First-principles data

crystal; symmetry; system; method; remark; result
Li1 Mn1 Na1 S2; P1; neutral antisite Li on the Na sublattice (Li_Na), 30-atom host supercell; mBEEF; -; "net spin moment of the cell 0.000 μB; largest spin moment on one atom 4.367 μB"
Mn1 Ni1 O6 Sc2; P2_1/c; neutral vacancy on the Mn sublattice (V_Mn), 40-atom host supercell; r2SCAN; not the ground state; "net spin moment of the cell 13 μB; largest spin moment on one atom 2.755 μB"
ZrSiO4; I41/amd; Lu substituting for Zr, 1 in 8; r2SCAN+rVV10; doubtful; "net spin moment of the cell 0.217 μB; largest spin moment on one atom 0.011 μB"
cadmium cyanamide; R-3m; Ge incorporated on the N sublattice (Ge_N), 6.25% Ge-doped; SOGGA11; doubtful; "net spin moment of the cell 0.375 μB; largest spin moment on one atom 0.080 μB"
K2 S4 Sr1 Th1; P2/m; neutral vacancy on the K sublattice (V_K) (site 1 of 2), 48-atom host supercell; PBEsol; doubtful; "net spin moment of the cell 0.399 μB; largest spin moment on one atom 0.100 μB"
Cl1 H1 I1 K1; Pm; Ba incorporated on the K sublattice (Ba_K), 1 out of 8; r2SCAN+D3(BJ)-ATM; -; "net spin moment of the cell 1 μB; largest spin moment on one atom 0.189 μB"
Ag2 Be1 Se4 Si1; I-4; Mn incorporated on the Ag sublattice (Mn_Ag) (site 1 of 2), 25% Mn-doped; WC; -; "net spin moment of the cell 4.042 μB; largest spin moment on one atom 3.814 μB"
zinc-blende indium nitride; -; Cr incorporated on the In sublattice (Cr_In), 1 out of 16; SOGGA; doubtful: the moment doesn't fit the electron count, so bands are partly filled on this k-mesh; "net spin moment of the cell 2.037 μB; largest spin moment on one atom 1.801 μB"
Mn3 Pt1; Pm-3m; Ru incorporated on the Mn sublattice (Ru_Mn), 16.7% Ru-doped; r2SCAN; doubtful: the cells may be in different spin or electronic states, so their differences needn't come from the stated change; net spin moment of the cell 17.26 μB
Ba3 O9 W2; R-3c; Ga incorporated on the W sublattice (Ga_W), 1 out of 4; r2SCAN+rVV10; -; "net spin moment of the cell 3 μB; largest spin moment on one atom 0.617 μB"
Ag1 Au1 O4 Sr2; C2/m; neutral antisite Ag on the Sr sublattice (Ag_Sr), 24-atom host supercell; MS0; doubtful; net spin moment of the cell 1 μB
ilmenite zinc metastannate; -; Sc incorporated on the Sn sublattice (Sc_Sn), 25% Sc-doped; LDA; -; "net spin moment of the cell 0.998 μB; largest spin moment on one atom 0.116 μB"
Bi2 O9 Si3; P6_3/m; Au incorporated on the Si sublattice (Au_Si), 1 out of 6; r2SCAN; -; "net spin moment of the cell 1 μB; largest spin moment on one atom 0.294 μB"
Ge5 Sn1; P6_3mc; neutral vacancy on the Ge sublattice (V_Ge) (site 4 of 5), 48-atom host supercell; HSE06; doubtful; "net spin moment of the cell 0.500 μB; largest spin moment on one atom 0.227 μB"
cesium tetraiodocadmate; P2_1/m; Ga incorporated on the Cd sublattice (Ga_Cd), 1 out of 4; r2SCAN; -; "net spin moment of the cell 1 μB; largest spin moment on one atom 0.292 μB"
Bi2 Ge3 O9; P6_3/m; P incorporated on the O sublattice (P_O) (next to 1 Ge), 1 out of 18; PBEsol+SOC; -; "net spin moment of the cell 0.999 μB; largest spin moment on one atom 0.321 μB; largest orbital moment on one atom, in size 0.010 μB"
Li2TaNbO6; Pmm2; F substituting for O (next to 1 Nb), 1 in 18; PBEsol; doubtful; "net spin moment of the cell 0.111 μB; largest spin moment on one atom 0.030 μB"
Ge3 Y5; P6_3/mcm; Cr incorporated on the Ge sublattice (Cr_Ge), 1 out of 12; vdW-DF; doubtful; net spin moment of the cell 2.92 μB
TiVCl6; C2/m; Mn substituting for V, 1 in 4; r2SCAN+rVV10; -; "net spin moment of the cell 2 μB; largest spin moment on one atom 4.463 μB"
As1 Be1 H1 Sr1; P4/nmm; neutral antisite As on the Be sublattice (As_Be), 32-atom host supercell; revM06; doubtful; "net spin moment of the cell 0.000 μB; largest spin moment on one atom 0.000 μB"
β-manganese dioxide; -; neutral vacancy on the Mn sublattice (V_Mn), 24-atom host supercell; HSEsol; -; "net spin moment of the cell 3 μB; largest spin moment on one atom 2.488 μB"
SiC2N4; Pn-3m; Ga substituting for C, 1 in 16; PBEsol; -; "net spin moment of the cell 1 μB; largest spin moment on one atom 0.219 μB"
titanium trisulfide; -; neutral antisite Ti on the S sublattice (Ti_S) (4-fold site) in a sheet, 32-atom host supercell; PBEsol; doubtful: the moment doesn't fit the electron count, so bands are partly filled on this k-mesh; "net spin moment of the cell 1.778 μB; largest spin moment on one atom 0.557 μB"
Nb2WMoSe8; P3m1; V substituting for Nb (site 1 of 2), 1 in 8; rVV10; doubtful: two programs disagree under rVV10; net spin moment of the cell 4.154 μB
Bi1 La3 O6; R-3; Br incorporated on the O sublattice (Br_O) (site 2 of 2), 1 out of 24; BEEF-vdW; -; "net spin moment of the cell 1 μB; largest spin moment on one atom 0.284 μB"
elpasolite K2NaFeF6; -; neutral vacancy on the Na sublattice (V_Na), 40-atom host supercell; PBEsol+U; -; "net spin moment of the cell 19 μB; largest spin moment on one atom 4.277 μB"
beta-bismuth tantalate; -; Hf incorporated on the Bi sublattice (Hf_Bi) (site 2 of 2), 1 out of 4; r2SCAN+D3(BJ)-ATM; -; "net spin moment of the cell 1 μB; largest spin moment on one atom 0.166 μB"
Li4Ca3Si2N6; C2/m; neutral N vacancy (4-fold site), 30-atom cell; r2SCAN+D3(BJ); -; "net spin moment of the cell 1 μB; largest spin moment on one atom 0.067 μB"
Li1 O3 U1; R3c; Hg incorporated on the Li sublattice (Hg_Li), 1 out of 8; vdW-DF2; -; "net spin moment of the cell 7 μB; largest spin moment on one atom 1.028 μB"
Cs2 I4 In1 Rb1; P2/m; Te incorporated on the I sublattice (Te_I) (next to 3 Cs, 1 In and 2 Rb), 1 out of 16; PBEsol; -; "net spin moment of the cell 1 μB; largest spin moment on one atom 0.256 μB"
Cd3 Se4 Te1 Zn2; R3m; neutral vacancy on the Zn sublattice (V_Zn) (next to 4 Se), 40-atom host supercell; vdW-DF2; doubtful: the moment doesn't fit the electron count, so bands are partly filled on this k-mesh; "net spin moment of the cell 0.764 μB; largest spin moment on one atom 0.148 μB"
Ba3 S4 Sn1; Pmm2; neutral vacancy on the S sublattice (V_S) (next to 6 Ba), 32-atom host supercell; r2SCAN+D3(BJ)-ATM; doubtful: the moment doesn't fit the electron count, so bands are partly filled on this k-mesh; "net spin moment of the cell 0.952 μB; largest spin moment on one atom 0.025 μB"